First-principles data

bare, unpassivated (0001) surface of the α polymorph of Al2O3, N atom (bonded to 2 C and Hf) of intact adsorbed Hf(NEtMe)4, 0.73 nm⁻² coverage by HSE06 ΔSCF on r2SCAN+rVV10 geometries (remark: not checked against measurements) → binding-energy offset of the N 1s photoemission line from that of N bonded to one Hf and 2 C in Hf(NMeEt)4 gas -0.23 eV
silanol-terminated SiO2 (α-cristobalite, (101) face) with 4.9 single ≡Si–OH sites per nm², N atom (in C4H11N2, which has no bond to the surface; bonded to H and 2 C; donating an H bond to O; N-C 1.32 to 1.46 Å) of reacted N,N'-dimethylacetamidine (turned into C4H11N2 (with H from the slab, with no bond to the surface)), 0.61 nm⁻² coverage by r2SCAN ΔSCF on r2SCAN+rVV10 geometries (remark: not checked against measurements; other products may be lower) → core-level N 1s binding-energy shift (relative to N bonded to H and 2 C in gaseous HMe-amd) 0.66 eV, initial-state part of the N 1s shift (relative to N bonded to H and 2 C in gaseous HMe-amd) 1.62 eV, final-state (screening) part of the N 1s shift (relative to N bonded to H and 2 C in gaseous HMe-amd) -0.96 eV
β-silicon nitride, aluminum atom occupying a silicon lattice site, charge -1, atom: N with 2 Si at 1.69 Å and 1 Al at 1.83 Å, 1.8 Å from the defect by r2SCAN ΔSCF (remark: such values missed their lab check) → N 1s BE shift referenced to the same crystallographic site in the pristine host -1.38 eV, ΔE_B(N 1s) relative to the perfect-crystal N site average -1.28 eV, initial-state contribution to the N 1s core-level shift relative to the same site in the perfect crystal -1.41 eV, final-state relaxation contribution to the N 1s BE shift from the perfect-lattice value at the same site 0.03 eV
ordered Hf0.5Zr0.5O2 (space group Pc, #7), nitrogen atom occupying an oxygen lattice site paired with a tungsten atom occupying a hafnium lattice site, polar orthorhombic phase, Hf and Zr in alternate (001) planes, charge +1, on the O site with 2 Hf at 2.04 to 2.13 Å and 1 Zr at 2.17 Å, atom: N with 1 W at 1.76 Å, 1 Hf at 2.30 Å and 1 Zr at 2.34 Å, part of the defect by PBEsol ΔSCF on r2SCAN geometries (remark: such values missed their lab check) → N 1s core-level shift with respect to N_O in the -1 charge state 1.53 eV